First-principles data

Q: What does GGA-PBEsol give for Mg2TiGeO6 [C2/m, #12]?
A: The polycrystalline transverse sound velocity is 4.087 km/s and the θD from the mean sound velocity is 643.8 K.